* C16H20MnN2O18 (P-1): r2SCAN+U+rVV10 effective mass of electrons 19.00 m_0
* As1 Cr1 Pd1 (P-62m): r2SCAN 450 nm reflectance 52 %, 550 nm reflectance 50 %, 633 nm reflectance 50 %, 650 nm reflectance 50 %
* B1 P2 V6 (P-62m): r2SCAN V-3d N(EF) per eV per V atom 0.79, B-2p N(EF) per eV per B atom 0.064, P-3p N(EF) per eV per P atom 0.079
* Li3 Mn3 Ni1 O8 (P-1): HSE06 max abs(m) in Mn atomic spheres 3.34 Bohr magnetons, max abs(m) in Ni atomic spheres 1.67 Bohr magnetons
* Na2InSbCl6 (R3): r2SCAN with spin–orbit coupling r2SCAN+SOC band gap 2.72 eV
* B12 Sr1 Y1 (P4/mmm): r2SCAN DOS at EF 0.070 per eV per atom
* Cl1 N3 Pr6 S4 (Pnma): r2SCAN EFG tensor eigenvalue Vzz for Cl 3.45 ×10²¹ V/m², (Vxx − Vyy)/Vzz at the Cl site 0.82, modulus of the chlorine nuclear quadrupole coupling e²Qq/h 6.83 MHz, highest-frequency Cl NQR line 3.78 MHz
* Ba2 Mg5 Zn5 (Pmmm): r2SCAN C11 70.7 GPa, C12 26.7 GPa, C13 30.6 GPa, C22 57.0 GPa, C23 24.1 GPa, C33 54.6 GPa
* Zr5Ga2Si (I4/mcm): r2SCAN mean Zr Bader volume 17.7 Å^3, mean Ga Bader volume 22.4 Å^3, mean Si Bader volume 26.9 Å^3
* Al1 Cu4 Ga3 Sc2 (P-4m2): r2SCAN wavelength of the reflectance dip 480 nm, reflectance at the dip 41 %
* tohdite (Al5O7(OH)): r2SCAN electron DOS effective mass 0.40 m_0, NC (300 K) 6.4e+18 per cm³, energy difference between the first and second conduction bands 1.63 eV, hole effective mass mh* 3.2 m_0, hole DOS mass mdh 5.2 m_0, valence band effective density of states Nv at 300 K 2.9e+20 per cm³
* Cu1 F8 K1 Na2 (P-1): HSE06 theoretical minimum direct band gap 1.99 eV
* Pr2(CN2)NBr (Cmmm): r2SCAN electron DOS effective mass 0.69 m_0, NC (300 K) 1.4e+19 per cm³, energy difference between the first and second conduction bands 0.93 eV, hole effective mass mh* 1.3 m_0, hole DOS mass mdh 1.6 m_0, valence band effective density of states Nv at 300 K 5.2e+19 per cm³
* Au1 Ca1 Cu1 (C2/m): r2SCAN C11 93.7 GPa, C12 57.9 GPa, C13 52.7 GPa, C22 119 GPa, C23 60.6 GPa, C33 111 GPa
* CoU2F10·8H2O (P2_1/c): r2SCAN+U+rVV10 shifted to the HSE06 gap direct optical absorption onset E_onset at 1 μm⁻¹ 3.53 eV, theoretical absorption onset energy minus bandgap 0.01 eV, direct optical absorption onset E_onset at 10 μm⁻¹ 7.65 eV, optical absorption coefficient for vertical transitions at a wavelength of 589 nm 0.00 per μm, maximum theoretical PV efficiency for a 0.5-micrometer-thick absorber (direct absorption only) 0.7 %
* Ba4 Nb3 O12 Pu1 (Im-3m): r2SCAN net spin moment 0.34 μ_B/atom
* Ir1 La1 N1 Si1 (P4/nmm): r2SCAN EFG tensor eigenvalue Vzz for N -1.38 ×10²¹ V/m², (Vxx − Vyy)/Vzz at the N site 0.00, modulus of the nitrogen nuclear quadrupole coupling e²Qq/h 0.681 MHz, highest-frequency N NQR line 0.511 MHz
* K3 O6 Sb1 Sr2 (C2/m), Sb-121 Moessbauer spectrometry: r2SCAN Sb Mössbauer shift δ (w.r.t. InSb) 7.33 mm/s, quadrupole coupling eQV_zz at the Sb site -0.48 mm/s, EFG tensor eigenvalue Vzz for Sb 1.10 ×10²¹ V/m², (Vxx − Vyy)/Vzz at the Sb site 0.53
* O5 Te1 Tl1 V1 (Pna2_1): r2SCAN closest V–O contact distance 1.66 Å, closest Te–O contact distance 1.86 Å, closest Tl–O contact distance 2.77 Å
* Ca1 Rh3 Si1 Sn1 (P-6m2): r2SCAN (remark: metallic, and in good metals electrons carry most of the heat) K/μ 2.25, longitudinal sound velocity 5.41 km s⁻¹, transverse speed of sound 2.86 km s⁻¹, average sound speed v_avg 3.19 km s⁻¹, θ_Debye 362 K, minimum lattice thermal conductivity κ_min 0.90 W/m·K
* Al1 Mn6 Sn5 Zr1 (P-6m2): r2SCAN ΔHf -0.17 eV/atom
* Ca1 F5 W1 (P2_1/c): r2SCAN+U on-site magnetic moment m_W 1.44 Bohr magnetons
* Cr2 Ni1 V3 (P4/mmm): r2SCAN average volume per atom 12.5 Å^3/atom
* Zr4Ni3As8 (P-4m2): r2SCAN bare plasma frequency ωpl 3.97 eV, vF,rms 6.10 ×10⁵ m/s, ρλ 21.0 ×10⁻¹⁶ Ω m², minimum plasma energy ħω_p 1.96 eV, ωp,max 4.66 eV, ρλ product along the best axis 15.8 ×10⁻¹⁶ Ω m²